Formula; Symmetry; Theory; States at the Fermi level [per eV per atom]
MgCu₂Au₂; C2/m; DFT (r2SCAN); 0.27
CaAu₃Ga₂; P6₃/mmc; DFT (r2SCAN); 0.28
Ti₅VC₃; C2/m; DFT (r2SCAN); 0.57
TaZnGa₂; P4/mmm; DFT (r2SCAN); 0.42
Ba₉PdPt₃; P2₁/m; DFT (r2SCAN); 0.65
CaZn₄Ge₂; P2/m; DFT (r2SCAN); 0.20
HgInBr; P4/nmm; r2SCAN+rVV10; 0.11
Ni5Si3; Cmmm; DFT (r2SCAN); 0.40
Sc₃RuCu₂; Cmmm; DFT (r2SCAN); 0.65
Rh₃Ir; I4/mmm; DFT (r2SCAN); 1.10
Tl₂Np₂PuS₆; C2/m; r2SCAN+rVV10; 0.24
CaLaCuSi₃; Fmmm; DFT (r2SCAN); 0.40
La₃Rh₂PtIn₃; P-62m; DFT (r2SCAN); 0.55
LaPd₂PtSi; P4mm; DFT (r2SCAN); 0.53
Ti₂NbGa; P4/mmm; DFT (r2SCAN); 1.08
Ca2LaMg5; I4/mmm; DFT (r2SCAN); 0.58